Computed values

Calculations on the reaction O-AlMe(OiPr)* + NH3 → O-Al(NH2)(OiPr)* + CH4 (co-reactant's ligand exchange; following O-H* + AlMe2(OiPr) → O-AlMe(OiPr)* + CH4; the grafted Al is bonded to one O and one OH of the surface) on SiO2(101) surface (α-cristobalite) bearing 4.9 OH/nm² as single silanols (1.63 nm² cell) with transition-state theory on ωB97M-V//r2SCAN+rVV10 with a CCSD(T) cluster correction (remark: r2SCAN+rVV10 missed its lab check on barriers) yield a log10 r (r in s⁻¹ per free site), from the gas phase at 1 Torr and 100 °C of -10.5, a log10 r (r in s⁻¹ per free site), from the gas phase at 1 Torr and 200 °C of -7.8, a log10 r (r in s⁻¹ per free site), from the gas phase at 1 Torr and 300 °C of -5.9, a log10 r (r in s⁻¹ per free site), from the gas phase at 1 Torr and 400 °C of -4.6, a log10 of the surface reaction rate constant in s⁻¹, starting from the adsorbed state, at 100 °C of -9.7 and a log10 of the surface reaction rate constant in s⁻¹, starting from the adsorbed state, at 200 °C of -4.9. With transition-state theory on HSE06-D3(BJ)//r2SCAN+rVV10, we obtain for the etch step H2O2(g) → H2O (near the surface, with no covalent bond to it) + O (on its neighbour Si and the site's own Si), with the surface's Si-Si (the named bond) parted (the first reaction of H2O2 near the Si-Si back bond of (*Si)2Si(OH)2; once the site has reacted with 1 H2O) on (2×1)-reconstructed Si(100) carrying one H on every dimer atom (1.18 nm² cell) (remark: r2SCAN+rVV10 missed its lab check on barriers; another bond may react more easily) a log10 r (r in s⁻¹ per free site) from the gas phase at 1 Torr, 25 °C of -7.8, a log10 r (r in s⁻¹ per free site) from the gas phase at 1 Torr, 250 °C of -3.9, a log10 r (r in s⁻¹ per free site) from the gas phase at 1 Torr, 600 °C of -1.7, a log10 of the surface reaction rate constant in s⁻¹ at 25 °C, from the adsorbed state of -4.9, a log10 of the surface reaction rate constant in s⁻¹ at 250 °C, from the adsorbed state of 2.5 and a log10 of the surface reaction rate constant in s⁻¹ at 600 °C, from the adsorbed state of 6.5.